Calculated properties

* P42/nmc tetragonal Hf0.5Zr0.5O2, Ba on 3.12% of cation sites, compensating O vacancies on 1.56% of O sites, film constrained in plane to the (001) net of the polar phase, biaxially strained by -1%, own lowest-energy orientation, alloy modeled by one Zr16Hf15BaO63 SQS: r2SCAN+rVV10 (remark: the tetragonal cell is distorted, and is tetragonal only on average) Ba effective coordination number 8.5, average bond length of Ba 2.624 Å, Hf effective coordination number 6.5, average bond length of Hf 2.121 Å, Zr effective coordination number 6.8, average bond length of Zr 2.155 Å
* P42/nmc tetragonal ZrO2, Ba on 3.12% of cation sites, compensating O vacancies on 1.56% of O sites, film constrained in plane to the (001) net of the polar phase, biaxially strained by +1%, own lowest-energy orientation, alloy modeled by one Zr31BaO63 SQS: r2SCAN+rVV10 (remark: the tetragonal cell is distorted, and is tetragonal only on average) Ba effective coordination number 7.3, average bond length of Ba 2.606 Å, Zr effective coordination number 6.2, average bond length of Zr 2.137 Å, O effective coordination number 3.1, average bond length of O 2.141 Å